Simulation summary

With r2SCAN meta-GGA, we obtain for monoclinic gallium sesquisulfide (uniaxially strained by -1% along [010]) a lowest optical phonon at the zone centre (negative if imaginary) of 73.30 cm⁻¹.
Calculations on open-framework Si (Si24) (space group Cmcm) with SevenNet-0 (machine-learned potential) yield a lowest optical phonon at the zone centre (negative if imaginary) of 53.10 cm⁻¹.